Calculated properties

CH2OH adsorbed on Mo(321) precovered with 2.4 (Cp) per nm², 1.67 nm² cell / rev-vdW-DF2 (remark: the layer has a lower arrangement that the search missed) / Bader charge on the adsorbate (net) -0.52 e / adsorption-induced work function change 0.01 eV / highest-frequency harmonic mode of the adsorbate 2971 cm^-1
CF2 on pristine β-Mo2N-type tetragonal W2N(001), adsorbed as the whole molecule, 0.68 per square nanometre / r²SCAN+rVV10 (remark: the surface is metastable, as it has a lower form; at best metastable, as a reacted form is lower in r2SCAN+rVV10) / Bader charge on the adsorbate (net, positive for electron loss) -0.50 e / work function change upon adsorption 0.14 eV
RhCl(PF3)2* on Cl-precovered Rh(211), 5.6 Cl nm⁻², slab cell with a surface area of 1.78 nm² / rev-vdW-DF2 (remark: a bond is so stretched that an adsorbate may be little more than its pieces; an adsorbed state may be short-lived; it may split as it lands) / Bader charge on the adsorbate (net) -0.14 e / adsorption-induced work function change 0.11 eV / highest-frequency harmonic mode of the adsorbate 838 cm^-1
SiHCl3 on Co/Si-terminated CoSi(100) with 8.5 preadsorbed Cl atoms/nm², slab cell with a surface area of 1.17 nm² / rev-vdW-DF2 (remark: the surface itself rearranges) / Bader charge on the adsorbate (net) 0.00 e / adsorption-induced work function change 0.21 eV / highest-frequency harmonic mode of the adsorbate 2256 cm^-1